Calculated properties

gaseous MgCl(SMe), name: chloro(methanethiolato)magnesium by binary-encounter-Bethe (BEB) theory on G0W0 levels//ωB97X-D3(BJ) (remark: not checked against measurements) → ionization rate constant K_iz for Maxwellian electrons at T_e = 2 eV 5.5e-16 m³/s, ionization rate constant K_iz for Maxwellian electrons at T_e = 3 eV 4.1e-15 m³/s, ionization rate constant K_iz for Maxwellian electrons at T_e = 5 eV 2.4e-14 m³/s, ionization rate constant K_iz for Maxwellian electrons at T_e = 10 eV 1.1e-13 m³/s
gaseous InClI, name: chloroiodoindium by binary-encounter-Bethe (BEB) theory on G0W0 levels//ωB97X-D3(BJ) (remark: not checked against measurements) → ionization rate constant K_iz for Maxwellian electrons at T_e = 2 eV 6.5e-16 m³/s, ionization rate constant K_iz for Maxwellian electrons at T_e = 3 eV 4.6e-15 m³/s, ionization rate constant K_iz for Maxwellian electrons at T_e = 5 eV 2.6e-14 m³/s, ionization rate constant K_iz for Maxwellian electrons at T_e = 10 eV 1.1e-13 m³/s
gaseous IrCp(C2H4)2, name: (cyclopentadienyl)bis(ethylene)iridium by binary-encounter-Bethe (BEB) theory on G0W0 levels//ωB97X-D3(BJ) (remark: not checked against measurements) → ionization rate constant K_iz for Maxwellian electrons at T_e = 2 eV 1.9e-15 m³/s, ionization rate constant K_iz for Maxwellian electrons at T_e = 3 eV 1.1e-14 m³/s, ionization rate constant K_iz for Maxwellian electrons at T_e = 5 eV 5.8e-14 m³/s, ionization rate constant K_iz for Maxwellian electrons at T_e = 10 eV 2.6e-13 m³/s
gaseous CoOF2, name: difluorooxocobalt by binary-encounter-Bethe (BEB) theory on Hartree-Fock orbitals with an ωB97M-V threshold (remark: not checked against measurements; its ionization threshold is unsure) → ionization rate constant K_iz for Maxwellian electrons at T_e = 2 eV 1e-17 m³/s
gaseous InMe(OMe)2, name: dimethoxo(methyl)indium by binary-encounter-Bethe (BEB) theory on G0W0 levels//ωB97X-D3(BJ) (remark: not checked against measurements) → ionization rate constant K_iz for Maxwellian electrons at T_e = 2 eV 4.1e-16 m³/s, ionization rate constant K_iz for Maxwellian electrons at T_e = 3 eV 3.3e-15 m³/s, ionization rate constant K_iz for Maxwellian electrons at T_e = 5 eV 2.2e-14 m³/s, ionization rate constant K_iz for Maxwellian electrons at T_e = 10 eV 1.1e-13 m³/s
gaseous TaClBr, name: bromochlorotantalum by binary-encounter-Bethe (BEB) theory on G0W0 levels//ωB97X-D3(BJ) (remark: not checked against measurements; a ground state's spin is unsure) → ionization rate constant K_iz for Maxwellian electrons at T_e = 2 eV 7.5e-16 m³/s, ionization rate constant K_iz for Maxwellian electrons at T_e = 3 eV 4.9e-15 m³/s, ionization rate constant K_iz for Maxwellian electrons at T_e = 5 eV 2.7e-14 m³/s, ionization rate constant K_iz for Maxwellian electrons at T_e = 10 eV 1.2e-13 m³/s
gaseous TiCpCl, name: chloro(cyclopentadienyl)titanium by binary-encounter-Bethe (BEB) theory on G0W0 levels//ωB97X-D3(BJ) (remark: not checked against measurements) → ionization rate constant K_iz for Maxwellian electrons at T_e = 2 eV 9e-16 m³/s, ionization rate constant K_iz for Maxwellian electrons at T_e = 3 eV 5.8e-15 m³/s, ionization rate constant K_iz for Maxwellian electrons at T_e = 5 eV 3.2e-14 m³/s, ionization rate constant K_iz for Maxwellian electrons at T_e = 10 eV 1.5e-13 m³/s
gaseous B2Br4, name: diboron tetrabromide by binary-encounter-Bethe (BEB) theory on G0W0 levels//ωB97X-D3(BJ) (remark: not checked against measurements) → ionization rate constant K_iz for Maxwellian electrons at T_e = 2 eV 5.6e-16 m³/s, ionization rate constant K_iz for Maxwellian electrons at T_e = 3 eV 4.9e-15 m³/s, ionization rate constant K_iz for Maxwellian electrons at T_e = 5 eV 3.2e-14 m³/s, ionization rate constant K_iz for Maxwellian electrons at T_e = 10 eV 1.6e-13 m³/s
gaseous GaCl(OMe), name: chloro(methoxo)gallium by binary-encounter-Bethe (BEB) theory on G0W0 levels//ωB97X-D3(BJ) (remark: not checked against measurements) → ionization rate constant K_iz for Maxwellian electrons at T_e = 2 eV 2.9e-16 m³/s, ionization rate constant K_iz for Maxwellian electrons at T_e = 3 eV 2.4e-15 m³/s, ionization rate constant K_iz for Maxwellian electrons at T_e = 5 eV 1.5e-14 m³/s, ionization rate constant K_iz for Maxwellian electrons at T_e = 10 eV 7.8e-14 m³/s
gaseous BaF, name: barium monofluoride by binary-encounter-Bethe (BEB) theory on G0W0 levels//ωB97X-D3(BJ) (remark: not checked against measurements; too low, as an outer core shell is left out) → ionization rate constant K_iz for Maxwellian electrons at T_e = 2 eV 6.4e-15 m³/s, ionization rate constant K_iz for Maxwellian electrons at T_e = 3 eV 1.8e-14 m³/s, ionization rate constant K_iz for Maxwellian electrons at T_e = 5 eV 4.7e-14 m³/s, ionization rate constant K_iz for Maxwellian electrons at T_e = 10 eV 1.1e-13 m³/s
gaseous Ni(allyl)2, name: bis(allyl)nickel by binary-encounter-Bethe (BEB) theory on G0W0 levels//ωB97X-D3(BJ) (remark: not checked against measurements) → ionization rate constant K_iz for Maxwellian electrons at T_e = 2 eV 1.1e-15 m³/s, ionization rate constant K_iz for Maxwellian electrons at T_e = 3 eV 6.4e-15 m³/s, ionization rate constant K_iz for Maxwellian electrons at T_e = 5 eV 3.4e-14 m³/s, ionization rate constant K_iz for Maxwellian electrons at T_e = 10 eV 1.6e-13 m³/s
gaseous Co(CO)2(NO)(CNMe), name: dicarbonyl(methyl isocyanide)(nitrosyl)cobalt by binary-encounter-Bethe (BEB) theory on Hartree-Fock orbitals with an ωB97M-V threshold (remark: not checked against measurements; its ionization threshold is unsure; spin-contaminated) → ionization rate constant K_iz for Maxwellian electrons at T_e = 2 eV 5.4e-16 m³/s, ionization rate constant K_iz for Maxwellian electrons at T_e = 3 eV 3e-15 m³/s
gaseous Ir(acac)(CO), name: (acetylacetonato)(carbonyl)iridium by binary-encounter-Bethe (BEB) theory on G0W0 levels//ωB97X-D3(BJ) (remark: not checked against measurements) → ionization rate constant K_iz for Maxwellian electrons at T_e = 2 eV 1.5e-15 m³/s, ionization rate constant K_iz for Maxwellian electrons at T_e = 3 eV 8.5e-15 m³/s, ionization rate constant K_iz for Maxwellian electrons at T_e = 5 eV 4.3e-14 m³/s, ionization rate constant K_iz for Maxwellian electrons at T_e = 10 eV 2e-13 m³/s
gaseous SiH(NH2)2, name: diamidohydridosilicon by binary-encounter-Bethe (BEB) theory on G0W0 levels//ωB97X-D3(BJ) (remark: not checked against measurements) → ionization rate constant K_iz for Maxwellian electrons at T_e = 2 eV 5.7e-16 m³/s, ionization rate constant K_iz for Maxwellian electrons at T_e = 3 eV 3.3e-15 m³/s, ionization rate constant K_iz for Maxwellian electrons at T_e = 5 eV 1.7e-14 m³/s, ionization rate constant K_iz for Maxwellian electrons at T_e = 10 eV 7.6e-14 m³/s
gaseous SnMe2Et, name: ethyldimethyltin by binary-encounter-Bethe (BEB) theory on G0W0 levels//ωB97X-D3(BJ) (remark: not checked against measurements) → ionization rate constant K_iz for Maxwellian electrons at T_e = 2 eV 8.6e-16 m³/s, ionization rate constant K_iz for Maxwellian electrons at T_e = 3 eV 5.4e-15 m³/s, ionization rate constant K_iz for Maxwellian electrons at T_e = 5 eV 3e-14 m³/s, ionization rate constant K_iz for Maxwellian electrons at T_e = 10 eV 1.4e-13 m³/s
gaseous V(O)Et3, name: triethyloxovanadium by binary-encounter-Bethe (BEB) theory on Hartree-Fock orbitals with an ωB97M-V threshold (remark: not checked against measurements) → ionization rate constant K_iz for Maxwellian electrons at T_e = 2 eV 4.2e-16 m³/s, ionization rate constant K_iz for Maxwellian electrons at T_e = 3 eV 3.5e-15 m³/s, ionization rate constant K_iz for Maxwellian electrons at T_e = 5 eV 2.4e-14 m³/s, ionization rate constant K_iz for Maxwellian electrons at T_e = 10 eV 1.4e-13 m³/s
gaseous WCl4(OH), name: tetrachloro(hydroxo)tungsten by binary-encounter-Bethe (BEB) theory on G0W0 levels//ωB97X-D3(BJ) (remark: not checked against measurements) → ionization rate constant K_iz for Maxwellian electrons at T_e = 2 eV 4.3e-16 m³/s, ionization rate constant K_iz for Maxwellian electrons at T_e = 3 eV 3.9e-15 m³/s, ionization rate constant K_iz for Maxwellian electrons at T_e = 5 eV 2.7e-14 m³/s, ionization rate constant K_iz for Maxwellian electrons at T_e = 10 eV 1.4e-13 m³/s
gaseous PO, name: phosphorus monoxide by binary-encounter-Bethe (BEB) theory on G0W0 levels//ωB97X-D3(BJ) (remark: not checked against measurements) → ionization rate constant K_iz for Maxwellian electrons at T_e = 2 eV 1.8e-16 m³/s, ionization rate constant K_iz for Maxwellian electrons at T_e = 3 eV 1.2e-15 m³/s, ionization rate constant K_iz for Maxwellian electrons at T_e = 5 eV 6.9e-15 m³/s, ionization rate constant K_iz for Maxwellian electrons at T_e = 10 eV 3.4e-14 m³/s
gaseous BMe3(OMe2), name: (dimethyl ether)trimethylboron by binary-encounter-Bethe (BEB) theory on G0W0 levels//ωB97X-D3(BJ) (remark: not checked against measurements) → ionization rate constant K_iz for Maxwellian electrons at T_e = 2 eV 3.7e-16 m³/s, ionization rate constant K_iz for Maxwellian electrons at T_e = 3 eV 3.4e-15 m³/s, ionization rate constant K_iz for Maxwellian electrons at T_e = 5 eV 2.4e-14 m³/s, ionization rate constant K_iz for Maxwellian electrons at T_e = 10 eV 1.4e-13 m³/s
gaseous Pt(CO)2(thf), name: dicarbonyl(tetrahydrofuran)platinum by binary-encounter-Bethe (BEB) theory on Hartree-Fock orbitals with an ωB97M-V threshold (remark: not checked against measurements) → ionization rate constant K_iz for Maxwellian electrons at T_e = 2 eV 5.7e-16 m³/s, ionization rate constant K_iz for Maxwellian electrons at T_e = 3 eV 4.2e-15 m³/s, ionization rate constant K_iz for Maxwellian electrons at T_e = 5 eV 2.6e-14 m³/s, ionization rate constant K_iz for Maxwellian electrons at T_e = 10 eV 1.4e-13 m³/s
gaseous Hf(OMe)4(NHMe2), name: (dimethylamine)tetramethoxohafnium by binary-encounter-Bethe (BEB) theory on G0W0 levels//ωB97X-D3(BJ) (remark: not checked against measurements) → ionization rate constant K_iz for Maxwellian electrons at T_e = 2 eV 8.2e-16 m³/s, ionization rate constant K_iz for Maxwellian electrons at T_e = 3 eV 6.6e-15 m³/s, ionization rate constant K_iz for Maxwellian electrons at T_e = 5 eV 4.3e-14 m³/s, ionization rate constant K_iz for Maxwellian electrons at T_e = 10 eV 2.3e-13 m³/s
gaseous SnO(OH)2, name: dihydroxooxotin by binary-encounter-Bethe (BEB) theory on G0W0 levels//ωB97X-D3(BJ) (remark: not checked against measurements) → ionization rate constant K_iz for Maxwellian electrons at T_e = 2 eV 1.8e-16 m³/s, ionization rate constant K_iz for Maxwellian electrons at T_e = 3 eV 1.6e-15 m³/s, ionization rate constant K_iz for Maxwellian electrons at T_e = 5 eV 1.1e-14 m³/s, ionization rate constant K_iz for Maxwellian electrons at T_e = 10 eV 6e-14 m³/s
gaseous SiCl2(NMe3), name: dichloro(trimethylamine)silicon by binary-encounter-Bethe (BEB) theory on G0W0 levels//ωB97X-D3(BJ) (remark: not checked against measurements) → ionization rate constant K_iz for Maxwellian electrons at T_e = 2 eV 8.2e-16 m³/s, ionization rate constant K_iz for Maxwellian electrons at T_e = 3 eV 5.7e-15 m³/s, ionization rate constant K_iz for Maxwellian electrons at T_e = 5 eV 3.4e-14 m³/s, ionization rate constant K_iz for Maxwellian electrons at T_e = 10 eV 1.6e-13 m³/s
gaseous HfH(iPr)3, name: hydridotriisopropylhafnium by binary-encounter-Bethe (BEB) theory on G0W0 levels//ωB97X-D3(BJ) (remark: not checked against measurements) → ionization rate constant K_iz for Maxwellian electrons at T_e = 2 eV 1.3e-15 m³/s, ionization rate constant K_iz for Maxwellian electrons at T_e = 3 eV 8.8e-15 m³/s, ionization rate constant K_iz for Maxwellian electrons at T_e = 5 eV 5.2e-14 m³/s, ionization rate constant K_iz for Maxwellian electrons at T_e = 10 eV 2.5e-13 m³/s